Calculated properties

Task: estimate the EAM (force field) result for L12-ordered Au₃Cu ((110) plane strained biaxially by -2%).
Answer: energy relative to the unstrained cell 6.861 meV/atom and mean in-plane stress, positive in tension -3.280 GPa

Q: What does r2SCAN meta-GGA give for ordered Mg₀.₈Zn₀.₂O [R-3m, no. 166] ((0001) plane strained biaxially by -0.8%)?
A: The energy relative to the unstrained cell is 1.692 meV/atom and the mean in-plane stress, positive in tension is -3.360 GPa.

Task: estimate the r2SCAN meta-GGA result for BaYCuS₃ [Cmcm, no. 63] (strained +3.38% in shear between [001] and [010]).
Answer: energy relative to the unstrained cell 1.061 meV/atom and shear stress 0.448 GPa

Task: estimate the PET-OMat-S (machine-learned potential) result for WC-type NbN (-3% uniaxial deformation along [11-20]).
Answer: energy relative to the unstrained cell 16.62 meV/atom and uniaxial stress, positive in tension -16.36 GPa

Q: What does PET-MAD-S 1.6 (machine-learned potential) give for BaSiF6 [R-3m] (+3% uniaxial strain along [0001], other dimensions held)?
A: The energy relative to the unstrained cell is 4.375 meV/atom and the uniaxial stress, positive in tension is 3.388 GPa.

Task: estimate the MACE-MPA-0 (machine-learned potential) result for CaBiS₂Br [C2/m, no. 12] ((010) plane strained biaxially by +2%).
Answer: energy relative to the unstrained cell 3.418 meV/atom and mean in-plane stress, positive in tension 0.913 GPa

Task: estimate the r2SCAN meta-GGA result for Mg₂CdZnO₄ [Cm, no. 8] ((001) plane strained biaxially by +1%).
Answer: energy relative to the unstrained cell 1.243 meV/atom and mean in-plane stress, positive in tension 1.540 GPa

Q: What does MEAM (force field) give for D022 VPd₃ ((001) plane strained biaxially by +1%)?
A: The energy relative to the unstrained cell is 1.066 meV/atom and the mean in-plane stress, positive in tension is 1.196 GPa.

Task: estimate the GFN1-xTB (tight binding) result for zinc-blende Si₀.₅Ge₀.₅ [F-43m, no. 216] (+2.4% uniaxial deformation along [001]).
Answer: energy relative to the unstrained cell 3.241 meV/atom and uniaxial stress, positive in tension 1.915 GPa

Q: What does CHGNet 0.3.0 (machine-learned potential) give for Rb₂I₂BrCl [Cm, no. 8] (strained +1.12% in shear between [001] and [010]) (remark: doubtful: it relaxed to a cell whose proportions differ from the given one's by over 8%)?
A: The energy relative to the unstrained cell is 0.147 meV/atom and the shear stress is 0.098 GPa.

Q: What does PET-MAD-S 1.6 (machine-learned potential) give for SrClBr [R-3m, no. 166] ((11-20) plane strained biaxially by +0.5%)?
A: The energy relative to the unstrained cell is 0.211 meV/atom and the mean in-plane stress, positive in tension is 0.223 GPa.

Task: estimate the r²SCAN+D3(BJ)-ATM result for VRhZn [P4/nmm] (-3% biaxial strain in the (001) plane).
Answer: energy relative to the unstrained cell 20.79 meV/atom and mean in-plane stress, positive in tension -8.290 GPa

Task: estimate the Stillinger-Weber (force field) result for ordered ZnS₀.₅Se₀.₅ [I-42d, no. 122] ((110) plane strained biaxially by +1%).
Answer: energy relative to the unstrained cell 1.980 meV/atom and mean in-plane stress, positive in tension 1.468 GPa

Q: What does HSE06 hybrid DFT give for GaAlNP [P3m1, no. 156] (-1.5% uniaxial deformation along [11-20])?
A: The energy relative to the unstrained cell is 1.652 meV/atom and the uniaxial stress, positive in tension is -2.340 GPa.

Q: What does SCAN+rVV10 give for BaCN₂ [R-3m, no. 166] ((0001) plane strained biaxially by -0.5%)?
A: The energy relative to the unstrained cell is 0.337 meV/atom and the mean in-plane stress, positive in tension is -0.354 GPa.

Q: What does MACE-MPA-0+D3(BJ) (machine-learned potential) give for β-Cu₂HgI₄ (+3% uniaxial deformation along [001])?
A: The energy relative to the unstrained cell is 1.065 meV/atom and the uniaxial stress, positive in tension is 0.364 GPa.

Task: estimate the DFT (PBEsol) result for AgGaSe₂O₈ [C2/m, no. 12] ((001) plane strained biaxially by -2%).
Answer: energy relative to the unstrained cell 4.432 meV/atom and mean in-plane stress, positive in tension -2.715 GPa

Task: estimate the WC result for MgCd₅S₆ [Cm, no. 8] (-3.6% biaxial strain in (010), no Poisson relaxation).
Answer: energy relative to the unstrained cell 29.08 meV/atom and mean in-plane stress, positive in tension -5.603 GPa

Q: What does r2SCAN meta-GGA give for SrTiO₃ [R-3, no. 148] (+3% biaxial strain in (10-10), no Poisson relaxation)?
A: The energy relative to the unstrained cell is 19.79 meV/atom and the mean in-plane stress, positive in tension is 7.449 GPa.

Q: What does SevenNet-l3i5 (machine-learned potential) give for Sc₅Co₄Ni [P4/mmm, no. 123] (+0.8% uniaxial deformation along [100])?
A: The energy relative to the unstrained cell is 0.333 meV/atom and the uniaxial stress, positive in tension is 0.860 GPa.

Q: What does r2SCAN meta-GGA give for wurtzite MgTe (-1% uniaxial deformation along [11-20])?
A: The energy relative to the unstrained cell is 0.400 meV/atom and the uniaxial stress, positive in tension is -0.379 GPa.

Task: estimate the r2SCAN meta-GGA result for ordered Rb₀.₈K₀.₂H [R-3m, no. 166] ((0001) plane strained biaxially by -3%).
Answer: energy relative to the unstrained cell 3.860 meV/atom and mean in-plane stress, positive in tension -0.821 GPa

Task: estimate the MS2 result for CsKBrI [R3m, no. 160] (+2% strain along the [0001] axis, no transverse cell relaxation).
Answer: energy relative to the unstrained cell 0.884 meV/atom and uniaxial stress, positive in tension 0.349 GPa

Task: estimate the rVV10 result for YClBr₂ [C2/m, no. 12] ((001) plane strained biaxially by +1.5%).
Answer: energy relative to the unstrained cell 1.544 meV/atom and mean in-plane stress, positive in tension 0.536 GPa

Task: estimate the r2SCAN meta-GGA result for AgHg2GaTe4 [I-42m] (-1.2% biaxial strain in the (001) plane).
Answer: energy relative to the unstrained cell 1.257 meV/atom and mean in-plane stress, positive in tension -0.520 GPa

Q: What does r2SCAN meta-GGA give for Cd₂SiS₄ [I-42m, no. 121] (+2% uniaxial deformation along [100])?
A: The energy relative to the unstrained cell is 0.927 meV/atom and the uniaxial stress, positive in tension is 0.604 GPa.

Task: estimate the r2SCAN meta-GGA result for ZrTi₂Pt₃Si₃ [P3m1, no. 156] ((0001) plane strained biaxially by +1%).
Answer: energy relative to the unstrained cell 3.433 meV/atom and mean in-plane stress, positive in tension 3.096 GPa

Q: What does PET-OMAD-S (machine-learned potential) give for ordered Ga₀.₂Al₀.₈N [I4/m, no. 87] (+1.5% strain along the [001] axis, no transverse cell relaxation)?
A: The energy relative to the unstrained cell is 2.444 meV/atom and the uniaxial stress, positive in tension is 5.859 GPa.

Q: What does DFT (PBEsol) give for CdSe [P42/mnm] (+3.6% shear strain between [110] and [001])?
A: The energy relative to the unstrained cell is 1.345 meV/atom and the shear stress is 0.405 GPa.

Task: estimate the PET-OMAD-S (machine-learned potential) result for AlBNP [P3m1, no. 156] ((0001) plane strained biaxially by -1.5%).
Answer: energy relative to the unstrained cell 6.723 meV/atom and mean in-plane stress, positive in tension -6.475 GPa

Task: estimate the DFT-LDA result for MgSiO3 post-perovskite [Cmcm] (+1.12% shear strain between [010] and [100]).
Answer: energy relative to the unstrained cell 0.285 meV/atom and shear stress 1.006 GPa

Task: estimate the DFT (PBEsol) result for Sr₂Sb₂O₂S₃ [C2/m, no. 12] ((001) plane strained biaxially by -1.2%).
Answer: energy relative to the unstrained cell 2.219 meV/atom and mean in-plane stress, positive in tension -1.420 GPa